When calcium metaplumbate in Cmcm is calculated with r2SCAN, the slope of wavenumber versus pressure for the highest mode at the Brillouin zone centre is 6.87 cm⁻¹ per GPa, the Grüneisen parameter γ of the highest Γ-point mode is 1.39, the pressure coefficient of the highest-frequency Raman mode is 6.87 cm⁻¹ per GPa, the smallest zone-centre mode Grüneisen parameter γ_i (ω > 50 cm⁻¹) is 0.60, the bulk modulus from hydrostatic compression is 122 GPa and the maximum zone-center phonon frequency without the nonanalytic correction is 603 cm⁻¹.
We ran r2SCAN on Rh2BeP2 in P42/nmc and found that its cell volume per atom is 14.9 Å³ per atom.
When Li2PdCl6 in P-31m is calculated with r2SCAN+rVV10, the cell volume per atom is 19.6 Å³ per atom.
When MgAlGe in P4/nmm is calculated with r2SCAN, the total magnetic moment per atom is 0.00 μB per atom.
We ran r2SCAN+rVV10 on Sr4PtSe3 in Pm-3m and found that its heat of formation is -1.93 eV atom⁻¹.
When CuAlSi2As4 in I-4 is calculated with r2SCAN, the effective mass of electrons is 0.38 m₀.
We ran r2SCAN, quasi-harmonic to first order on Rb2LuSi4O10F in P21/m and found that its mean linear thermal expansion coefficient at 300 K from r2SCAN is 9.9 ppm/K, its mean linear CTE (300–1000 K, r2SCAN) is 11.2 ppm/K, its average Grüneisen parameter at 300 K (r2SCAN) is 0.86 and its isochoric temperature derivative of pressure at 300 K from r2SCAN is 1.61 MPa/K.
When BaNiZnP4 in I-4m2 is calculated with r2SCAN, the calculated band-gap energy is 0.00 eV.
When Y2B3C5 in Amm2 is calculated with isotropic Eliashberg theory in PBEsol, the superconducting transition temperature from isotropic Eliashberg theory is 4.0 K.
When CuBe2InTe4 in I-4 is calculated with HSE06, the calculated minimum direct band gap is 1.78 eV.
When Ba3GeO in Pnma is calculated with r2SCAN+rVV10, the cell volume per atom is 30.5 Å³ per atom.
We ran r2SCAN+rVV10 on BaZnAlI7 in P1 and found that its ρ is 4.33 g/cm³ and its energy above the convex hull of competing phases is 44 meV atom⁻¹.
When KCd6(P3O10)(P2O7)2 in P21/m is calculated with r2SCAN, the heat of formation is -2.18 eV atom⁻¹.
We ran PBEsol with the coupling to phonons on La4Th in R-3m and found that its electronic specific heat coefficient γ is 59.17 mJ/(mol K²).
When SrMgBiH in P3m1 (element: Sr) is calculated with PBEsol, harmonic, the PBEsol rms displacement of Sr along one axis at 298 K is 0.139 Å.
When Na4HgSb2 in R-3m is calculated with r2SCAN with spin-orbit coupling, the r²SCAN spin-splitting energy ΔE at the VBM is 0.000 meV, the Rashba spin-orbit coupling strength at the top of the valence band in r2SCAN is 0.00 eV Å, the conduction-band-edge spin splitting calculated with r²SCAN is 0.000 meV, the r2SCAN Rashba coefficient α_R at the CBM is 0.00 eV Å and the valley splitting energy at the top of the valence band with the r2SCAN meta-GGA is 0.000 meV.
We ran r2SCAN+rVV10 on silver tantalate in Pm-3m and found that its ρ is 9.09 g/cm³, its energy above the convex hull of competing phases is 21 meV atom⁻¹ and its cohesive energy is 6.26 eV atom⁻¹. In the lab, AgTaO3 (perovskite type) shows a density of 9.244 g/cm³ (X-ray cell volume).
When Ho2CuSb4 in Pccm is calculated with r2SCAN+rVV10, the heat of formation is -0.77 eV atom⁻¹.
We ran r2SCAN on ZrRuSi3 in I4mm and found that its total magnetic moment per atom is 0.00 μB per atom.
We ran optB86b-vdW on KNbOBr4 in C2 and found that its heat of formation is -1.57 eV atom⁻¹.
When rubidium cyanate in Ima2 is calculated with r2SCAN, static, by perturbation theory, the zero-frequency second-order non-linear optical coefficient d of the powder is 0.78 pm/V and the directional maximum of static d_SHG for like polarizations is 1.32 pm/V.
When VCoB3 in Cmcm is calculated with r2SCAN, the heat of formation is -0.26 eV atom⁻¹.
We ran HSE06 on Y2HfO5 in Cmcm and found that its calculated minimum direct band gap is 5.96 eV, its calculated band-gap energy (incl. SOC) is 5.82 eV, its ρ is 5.87 g/cm³ and its energy above the convex hull of competing phases is 30 meV atom⁻¹.
We ran HSE06 on MgSc2Te2Br4 in C2/m and found that its calculated band-gap energy is 1.78 eV.
When β-silver orthovanadate is calculated with HSE06, the calculated minimum direct band gap is 2.36 eV.
When Hf3PdN in Cmcm is calculated with r2SCAN+rVV10, from the optical spectrum, the conduction-electron plasma energy is 3.35 eV.
We ran r2SCAN on Ba3Sr2Zn2Ga3Pb in P-6m2 and found that its heat of formation is -0.48 eV atom⁻¹.
When BaTaNbO6 in Pmc21 is calculated with r2SCAN, the ρ is 6.74 g/cm³ and the cohesive energy is 6.92 eV atom⁻¹.
We ran r2SCAN on LuZn2Ga2 in I4/mmm and found that its total magnetic moment per atom is 0.00 μB per atom.
When Cs2Cu2HfSe4 in C222 is calculated with r2SCAN+rVV10, the ρ is 5.87 g/cm³, the energy above the convex hull of competing phases is 5 meV atom⁻¹ and the cohesive energy is 4.20 eV atom⁻¹.
When PtP2H2 in P21/c is calculated with r2SCAN+rVV10, the cell volume per atom is 13.6 Å³ per atom.
When Na3AlP2 in Ibam (temperature: 300) is calculated with Boltzmann equation in PET-MAD, on a structure that the potential relaxed and DFT didn't, the relative weight of the Wigner coherence term in κ_lat at 300 K (BTE with an ML interatomic potential) is 23 %, the Γ_4ph/Γ_total of heat-carrying modes (300 K, BTE, ML potential) is 17 % and the phonon mean free path at 50% cumulative lattice thermal conductivity at 300 K (BTE, machine-learning potential) is 3.1 nm.